Simulation summary

Crystal & Space group & Theory & Result \\
\hline
As2IrMnSr & I-4m2, no. 119 & r²SCAN & DOS at EF with SOC 0.46 per eV per atom \\
CsGaGeSe3 & Cmcm, no. 63 & r2SCAN+rVV10 & formation energy per atom -0.79 eV per atom \\
C3Ti2V2 & C2/m, no. 12 & r²SCAN & shortest V–C bond length 1.99 angstrom; shortest Ti–C bond length 2.09 angstrom \\
Cm4VO4Se4 & C2/m, no. 12 & r²SCAN & net magnetic moment 0.00 μB per formula unit \\